Calculated properties

Calculations on bis(cyclopentadienyl)cobalt adsorbed on methylated amorphous SiO₂ as a model for SiOCH, with 2.8 Si–CH₃ nm⁻² and 1.4 OH nm⁻² (A = 1.45 nm², P = 10 Pa) with transition-state theory on r2SCAN+rVV10 (remark: not checked against measurements; one patch of a glass that a learned potential made; the slab may have a lower form) yield a log₁₀ of the equilibrium fractional surface coverage of the undissociated molecule at 250 °C, reactions excluded of -7.4.
Calculations on tetrakis(dimethylamido)hafnium adsorbed on a full inhibitor layer of butanethiol (bound by BuSH → C4H9S* + ½ H2; 5.7 per nm²) on bare ruthenium(0001) (A = 1.57 nm², P = 10 Pa) with transition-state theory on rev-vdW-DF2//r2SCAN+rVV10 (remark: not checked against measurements; with estimated vibrations) yield a log₁₀ of the equilibrium fractional surface coverage of the undissociated molecule at 250 °C, reactions excluded of -11.4.
With transition-state theory on r2SCAN+rVV10, we obtain for (1-ethyl-1,4-cyclohexadiene)(ethylbenzene)ruthenium adsorbed on a full inhibitor layer of butanethiol (bound by BuSH → C4H9S* + ½ H2; 5.6 per nm²), less one molecule per cell, on TiN(100) (clean surface) (A = 1.78 nm², P = 10 Pa) (remark: not checked against measurements; the reference layer relaxed to a lower form; with estimated vibrations) a log₁₀ of the equilibrium fractional surface coverage of the undissociated molecule at 250 °C, reactions excluded of -10.0.
With transition-state theory on rev-vdW-DF2//r2SCAN+rVV10, we obtain for (cyclopentadienyl)tris(dimethylamido)hafnium adsorbed on a full inhibitor layer of butylamine (bound by BuNH2 → C4H11N*; 1.7 per nm²) on a-Si₃N₄ surface bearing 4.3 NH₂ groups and 4.3 NH groups per nm² (A = 1.16 nm², P = 10 Pa) (remark: not checked against measurements; one patch of a glass that a learned potential made; the slab has a lower form; with estimated vibrations) a log₁₀ of the equilibrium fractional surface coverage of the undissociated molecule at 250 °C, reactions excluded of -7.0.